Calculated properties

HfZrN (Pmn2₁, no. 31), neutral Hf-site vacancy (VHf), 24-atom supercell, referenced to the pure elements by PET-OMAD-S (machine-learned potential) → ΔE_f 3.6 eV
half-Heusler TiCoSb (F-43m), neutral Co vacancy, 24-atom cell, from the pure elements by GGA-PBE → ΔE_f 2.2 eV
2H-TaS₂, neutral interstitial H (Hᵢ), 24-atom simulation cell, Ta-rich chemical potentials by MS2 (remark: doubtful: it includes the strain energy of another functional's geometry) → ΔE_f -0.5 eV
half-Heusler TiNiSn, neutral Ni interstitial (Niᵢ), 24-atom supercell, referenced to the pure elements by PET-OMat-S (machine-learned potential) → ΔE_f 0.2 eV
Hg4STe3 (Pmm2), neutral H interstitial, 32-atom cell, from the pure elements by GGA-PBEsol (remark: doubtful) → ΔE_f 0.5 eV
SnGeSi14 (P-42m), neutral Sn interstitial, 32-atom cell, from the pure elements by GGA-PBEsol → ΔE_f 3.4 eV
InGa₂P₃ (Cm, no. 8), neutral Ga-site vacancy (VGa), 30-atom supercell, referenced to the pure elements by GGA-PBE (remark: doubtful: it includes the strain energy of another functional's geometry) → ΔE_f 4.0 eV
MgZnF₄ (Cmmm, no. 65), neutral Zn on the Mg site (ZnMg), 24-atom supercell, referenced to the pure elements by DFT-LDA → ΔE_f 4.0 eV
AsSbSTe2, neutral S vacancy in a sheet, under +1.5% of biaxial strain in its plane, 35-atom cell, from the pure elements by GGA-PBE (remark: doubtful: it includes the strain energy of another functional's geometry) → ΔE_f 1.1 eV
In3Ga2P4As (Cm), neutral As-on-P antisite (site 4 of 4), 30-atom cell, from the pure elements by GGA-PBEsol (remark: doubtful) → ΔE_f 0.0 eV
thortveitite-type In₂Si₂O₇, neutral Si-site vacancy (VSi), 33-atom supercell, referenced to the pure elements by MACE-MPA-0 (machine-learned potential) → ΔE_f 14.6 eV
Na₄HgP₂ (R3̄m, no. 166), neutral Na-site vacancy (VNa) (10-fold site), 28-atom supercell, referenced to the pure elements by MACE-MPA-0 (machine-learned potential) → ΔE_f 1.2 eV